* BaBiF₆ [P4₂/mcm, no. 132]: r2SCAN meta-GGA pressure derivative of the band gap -15.3 meV/GPa, theoretical volume deformation potential of the band gap a_V 0.71 eV, theoretical derivative of the smallest direct gap with respect to ln V -1.17 eV, volume scaling exponent of the magnetic moment 0.04, bulk modulus B 46.3 GPa
* Y₄Sc [I4/mmm, no. 139]: r2SCAN meta-GGA 400–700 nm absorption cross section per volume of a sphere in water in the small-particle limit 22 μm²/μm³, 700–1350 nm absorption cross section per volume of a sphere in water in the small-particle limit 6.3 μm²/μm³
* MgNiW₂O₈ [P1, no. 1]: r2SCAN+U V/N 11.3 Å³ per atom
* HfZr₃N₂ [P3̄m1, no. 164]: r2SCAN meta-GGA V_zz(Hf) -3.45 ×10²¹ V/m², Hf-site field-gradient asymmetry parameter 0.00, modulus of the hafnium nuclear quadrupole coupling e²Qq/h 281 MHz, highest Hf NQR frequency 60.3 MHz, V_zz(Zr) 0.66 ×10²¹ V/m², Zr-site field-gradient asymmetry parameter 0.63
* MgSe₂O₆F₂ [P3̄, no. 147]: r2SCAN+rVV10 VB1–VB2 splitting 0.01 eV
* La₆Ag₅In [Cmmm, no. 65]: r2SCAN meta-GGA interband imaginary permittivity ε″ at 3 eV 8.0, interband imaginary permittivity ε″ at 5 eV 6.9
* Ag₃Zn₂ [C2/m, no. 12]: r2SCAN meta-GGA reflectivity for light of wavelength 450 nm 64 %, reflectivity for light of wavelength 550 nm 72 %, reflectivity for light of wavelength 633 nm 87 %, reflectivity for light of wavelength 650 nm 88 %
* BaAgN [C2/m, no. 12]: r2SCAN+rVV10 Ag 4d projected DOS at the Fermi level (states/eV per Ag atom) 0.020, Ba 5d projected DOS at the Fermi level (states/eV per Ba atom) 0.41, N 2p projected DOS at the Fermi level (states/eV per N atom) 0.67
* TiW₂Si₆ [C222, no. 21]: r2SCAN meta-GGA Ti 3d projected DOS at the Fermi level (states/eV per Ti atom) 1.07, W 5d projected DOS at the Fermi level (states/eV per W atom) 0.54, Si 3p projected DOS at the Fermi level (states/eV per Si atom) 0.082
* Pd₅Cu₂In [I4/mmm, no. 139]: r2SCAN meta-GGA DOS at the Fermi level 0.54 per eV per atom
* Rb₃K₂TlF₆ [C2/m, no. 12]: r2SCAN meta-GGA theoretical smallest same-k valence-to-conduction gap with SOC 4.39 eV
* KPaVO₅ [C2/c, no. 15]: r2SCAN shifted to the HSE06 gap theoretical absorption threshold measured from the band-gap energy 0.16 eV, direct-transition absorption onset at α = 10 × 10⁴ cm⁻¹ 2.47 eV, linear absorption coefficient (direct transitions, 589 nm) 0.00 per μm, ideal PCE at 0.5 μm absorber thickness (direct transitions only) 12.2 %